Computed values

Q: What does ωB97X-D3(BJ) give for gaseous TaF5(NHMe2)⁻ (doublet, anion of: (dimethylamine)pentafluorotantalum)?
A: The maximum F-Ta-N angle is 179 °.